Computed values

CuAuS4 [P21/m], 197Au Mössbauer spectrum by DFT (r2SCAN) => nuclear quadrupole splitting of Au 2.66 mm/s, EFG Vzz (Au) 25.0 ×10²¹ V/m², EFG asymmetry parameter η at the Au site 0.18
IrPTe [P2_13], 193Ir Mössbauer resonance by DFT (r2SCAN) => nuclear quadrupole splitting of Ir -0.93 mm/s, EFG Vzz (Ir) -6.05 ×10²¹ V/m², EFG asymmetry parameter η at the Ir site 0.00
CaAu2Ga [Pnma], 197Au Mössbauer resonance by DFT (r2SCAN) => nuclear quadrupole splitting of Au -2.71 mm/s, EFG Vzz (Au) -24.6 ×10²¹ V/m², EFG asymmetry parameter η at the Au site 0.49
Ca4IrIn [C2/c], 193Ir Mössbauer resonance by DFT (r2SCAN) => nuclear quadrupole splitting of Ir -6.15 mm/s, EFG Vzz (Ir) -39.9 ×10²¹ V/m², EFG asymmetry parameter η at the Ir site 0.07
PdIrVS4 [Imma], 193Ir Mössbauer resonance by DFT (r2SCAN) => nuclear quadrupole splitting of Ir -1.00 mm/s, EFG Vzz (Ir) -6.45 ×10²¹ V/m², EFG asymmetry parameter η at the Ir site 0.10
AuGe4Te5 [I4/mmm], 197Au Mössbauer resonance by r2SCAN+rVV10 => nuclear quadrupole splitting of Au -0.08 mm/s
Pd3Au2In8 [Cmmm], 197Au Mössbauer resonance by DFT (r2SCAN) => nuclear quadrupole splitting of Au 0.57 mm/s, EFG Vzz (Au) 5.31 ×10²¹ V/m², EFG asymmetry parameter η at the Au site 0.13
RuAuAl2 [P4/mmm], 197Au Mössbauer spectrum by DFT (r2SCAN) => nuclear quadrupole splitting of Au -2.30 mm/s, EFG Vzz (Au) -21.7 ×10²¹ V/m², EFG asymmetry parameter η at the Au site 0.00
Rh2AuSi [P4/mmm], 197Au Mössbauer spectrum by DFT (r2SCAN) => nuclear quadrupole splitting of Au 0.97 mm/s, EFG Vzz (Au) 9.12 ×10²¹ V/m², EFG asymmetry parameter η at the Au site 0.00
Ca8Rh2Ir [Cm], 193Ir Mössbauer resonance by DFT (r2SCAN) => nuclear quadrupole splitting of Ir -0.99 mm/s, EFG Vzz (Ir) -5.71 ×10²¹ V/m², EFG asymmetry parameter η at the Ir site 0.90
BaAuZn2 [Cmcm], 197Au Mössbauer resonance by DFT (r2SCAN) => nuclear quadrupole splitting of Au 3.00 mm/s, EFG Vzz (Au) 27.7 ×10²¹ V/m², EFG asymmetry parameter η at the Au site 0.37
Sr2AgAu [Amm2], 197Au Mössbauer resonance by DFT (r2SCAN) => nuclear quadrupole splitting of Au 1.40 mm/s, EFG Vzz (Au) 12.6 ×10²¹ V/m², EFG asymmetry parameter η at the Au site 0.56
LaIr2Al5 [Immm], 193Ir Mössbauer resonance by DFT (r2SCAN) => nuclear quadrupole splitting of Ir -0.07 mm/s
La4Pd3Au [Pmm2], 197Au Mössbauer resonance by DFT (r2SCAN) => nuclear quadrupole splitting of Au 1.89 mm/s, EFG Vzz (Au) 17.8 ×10²¹ V/m², EFG asymmetry parameter η at the Au site 0.03
TiRhIr2Al4 [R-3m], 193Ir Mössbauer resonance by DFT (r2SCAN) => nuclear quadrupole splitting of Ir 0.28 mm/s, EFG Vzz (Ir) 1.75 ×10²¹ V/m², EFG asymmetry parameter η at the Ir site 0.52
Er3Ir4Ge13 [Pm-3n], 193Ir Mössbauer resonance by DFT (r2SCAN) => nuclear quadrupole splitting of Ir 0.74 mm/s, EFG Vzz (Ir) 4.83 ×10²¹ V/m², EFG asymmetry parameter η at the Ir site 0.00
Fr2AuBr7 [I4/mmm], 197Au Mössbauer resonance by r2SCAN+rVV10 => nuclear quadrupole splitting of Au 0.52 mm/s, EFG Vzz (Au) 4.87 ×10²¹ V/m², EFG asymmetry parameter η at the Au site 0.00
Ca4Au2Bi5 [P2/m], 197Au Mössbauer spectrum by r2SCAN+rVV10 => nuclear quadrupole splitting of Au 3.41 mm/s, EFG Vzz (Au) 30.5 ×10²¹ V/m², EFG asymmetry parameter η at the Au site 0.59
Tl2IrBr2Cl4 [C2/m], 193Ir Mössbauer resonance by r2SCAN+rVV10 => nuclear quadrupole splitting of Ir 0.36 mm/s, EFG Vzz (Ir) 2.18 ×10²¹ V/m², EFG asymmetry parameter η at the Ir site 0.67
LaAuGe3 [Cmcm], 197Au Mössbauer resonance by DFT (r2SCAN) => nuclear quadrupole splitting of Au -0.75 mm/s, EFG Vzz (Au) -7.08 ×10²¹ V/m², EFG asymmetry parameter η at the Au site 0.03
Ca2Ni4IrSb3 [P-4m2], 193Ir Mössbauer resonance by DFT (r2SCAN) => nuclear quadrupole splitting of Ir 0.41 mm/s, EFG Vzz (Ir) 2.68 ×10²¹ V/m², EFG asymmetry parameter η at the Ir site 0.00
Mg2Au2Zn [Immm], 197Au Mössbauer spectrum by DFT (r2SCAN) => nuclear quadrupole splitting of Au 2.74 mm/s, EFG Vzz (Au) 23.6 ×10²¹ V/m², EFG asymmetry parameter η at the Au site 0.76
FrAuBr4 [P21/c], 197Au Mössbauer spectrum by r2SCAN+rVV10 => nuclear quadrupole splitting of Au 0.50 mm/s, EFG Vzz (Au) 4.57 ×10²¹ V/m², EFG asymmetry parameter η at the Au site 0.47
Ta2Nb5Ir [I4/mmm], 193Ir Mössbauer resonance by DFT (r2SCAN) => nuclear quadrupole splitting of Ir 1.39 mm/s, EFG Vzz (Ir) 9.00 ×10²¹ V/m², EFG asymmetry parameter η at the Ir site 0.00